With DFT-HSE06, we obtain for the Y_La–Y_La complex in hexagonal La₂O₃ (charge +1, spin 1/2, about Cs symmetry, nucleus: La with 7 O at 2.31 to 3.07 Å, 3.07 Å from the atom with the most spin, mean of 2 alike) (remark: the isotropic part lacks core polarization) an isotropic ¹³⁹La hyperfine coupling a of -5.19 MHz and an axial ¹³⁹La hyperfine coupling b (A∥ = a + 2b) of 3.61 MHz.
Calculations on an O atom (bonded to 2 In and 2 Zn; 2.19 Å from the defect) at an O vacancy (charge +2; the missing O was bonded to 1 In and 2 Zn; nearest metals Zn at 2.2 Å, In at 2.2 Å, Zn at 2.2 Å, Zn at 2.5 Å and Zn at 2.8 Å) in amorphous In-Zn oxide (In:Zn = 1:3) with DFT-r2SCAN (remark: such values missed their lab check; a learned potential made the glass) yield a quadrupole coupling C_Q of ¹⁷O of 2.18 MHz and a field-gradient asymmetry η of 0.70.
Calculations on SiH₄* → SiH₃* + H* on Ni/Si-terminated NiSi(111) with 1.7 preadsorbed CH₂CHCH₂ per nm² (1.16 nm² cell) with harmonic transition-state theory on r2SCAN+rVV10//rev-vdW-DF2 (remark: the same calculation in rev-vdW-DF2 missed its lab check on clean surfaces' barriers) yield a log10 of the backward rate constant in s⁻¹ (300 °C, per site at unit coverages) of 0.3 and a log10 of the reaction probability per collision from the gas (300 °C, if the layer doesn't block it) of -0.4.
With r2SCAN on HSE06 geometries, we obtain for the S_O–Oᵢ complex in alpha-quartz SiO₂ (charge -1, spin 1/2, about C1 symmetry, nucleus: Si with 4 O at 1.64 to 1.77 Å and 1 S at 2.09 Å, 2.09 Å from the atom with the most spin) (remark: this charge is never the stable one; the isotropic part lacks core polarization) an isotropic ²⁹Si hyperfine coupling a of 13.4 MHz and an axial ²⁹Si hyperfine coupling b (A∥ = a + 2b) of -0.87 MHz.